Simulation summary

1. InTe(100) deposited on Sr<sub>3</sub>Ti<sub>2</sub>O<sub>7</sub>(001): r²SCAN+rVV10 closest atomic contact across the interface 2.09 Å, interface dipole (ID) 1.74 eV
2. Pm-3m ScAl3(111) on Fm-3m BaTe(100): r²SCAN+rVV10 closest atomic contact across the interface 2.81 Å, interface dipole (ID) 1.25 eV
3. NbAs(001) deposited on BaSnO<sub>3</sub>(110): r²SCAN+rVV10 closest atomic contact across the interface 1.83 Å, interface dipole (ID) -0.165 eV
4. Ag(100) deposited on HfPdSn(100): r²SCAN+rVV10 closest atomic contact across the interface 2.68 Å, interface dipole (ID) 0.305 eV
5. P21/c MoO2(10-1) on P-4m2 AlGaAs2(100) [zincblende (110)]: r²SCAN+rVV10 closest atomic contact across the interface 1.76 Å, interface dipole (ID) -0.188 eV
6. ScPd<sub>3</sub>(110) deposited on ThO<sub>2</sub>(110): r²SCAN+rVV10 closest atomic contact across the interface 2.18 Å, interface dipole (ID) 2.25 eV
7. Pm-3n W(100) on Pa-3 MgTe2(100): r²SCAN+rVV10 closest atomic contact across the interface 2.73 Å, interface dipole (ID) -0.797 eV
8. ScPt<sub>3</sub>(110) deposited on Pb<sub>2</sub>ZrTiO<sub>6</sub>(100) [perovskite (110)], lattice match 3: r²SCAN+rVV10 closest atomic contact across the interface 2.06 Å
9. Nb(110) deposited on cubic CdS(110): r²SCAN+rVV10 closest atomic contact across the interface 2.52 Å, interface dipole (ID) 0.180 eV
10. LaS(100) deposited on Sb<sub>2</sub>S<sub>3</sub>(100): r²SCAN+rVV10 closest atomic contact across the interface 2.71 Å, interface dipole (ID) -2.49 eV
11. Sb(0001) deposited on InAs(111)A: r²SCAN+rVV10 closest atomic contact across the interface 2.99 Å, interface dipole (ID) -0.0742 eV
12. Lu(10-10) deposited on SiO<sub>2</sub>(110) (I-42d): r²SCAN+rVV10 closest atomic contact across the interface 2.14 Å